First-principles data

Within optB88-vdW, Mn2FeNi9 [P-3m1] (remark: doubtful: it includes the strain energy of another functional's geometry) is found to have an E_f of -0.1 eV per atom. Al3SbTe2 [Immm] was studied in r²SCAN, where its E_f equals -0.2 eV per atom. FeMnO3 [R-3] was studied in optPBE-vdW, where its E_f equals -1.7 eV per atom. Mg3Zn3SnO8 [C2/m] was studied in r²SCAN, where its E_f equals -2.1 eV per atom. Zn2Sb [P6_3/mmc] was studied in mBEEF (remark: doubtful: it includes the strain energy of another functional's geometry), where its E_f equals 0.1 eV per atom. IrPt3 [Pmmm] was studied in PET-OMAD-S (machine-learned potential), where its E_f equals 0.0 eV per atom. Within MACE-MPA-0 (machine-learned potential), KNaMgSiS4 [I222] is found to have an E_f of -1.1 eV per atom. TiTa2C3 [Immm] was studied in r²SCAN, where its E_f equals -0.9 eV per atom. Ga3Al3As2Sb4 [P3m1] was studied in DFT-LDA, where its E_f equals -0.1 eV per atom. Within HSE, CsHF [C2/m] (remark: doubtful: it includes the strain energy of another functional's geometry) is found to have an E_f of -1.8 eV per atom. Within MACE-MPA-0 (machine-learned potential), RbTlS5 [Cm] (remark: doubtful: it relaxed to a cell whose proportions differ from the given one's by over 8%) is found to have an E_f of -0.4 eV per atom. Within optB88-vdW, Ca2Au [I4/mmm] is found to have an E_f of -0.6 eV per atom. Ti2CSi [Pmc21] was studied in vdW-DF3-opt2, where its E_f equals -0.5 eV per atom. Within MS-B86bl, Sn2BiSbSe5 [Cm] is found to have an E_f of -0.3 eV per atom. Within PET-OMAD-S (machine-learned potential), CdPb2SeTe2 [I-4m2] is found to have an E_f of -0.2 eV per atom. KAlSiO4 [I-4] was studied in r2SCAN+D4, where its E_f equals -3.0 eV per atom. In the lab, KAlSiO4 (kaliophilite) shows a formation enthalpy of -2050 kJ/mol, or -3.04 eV/atom (single crystal, 298 K).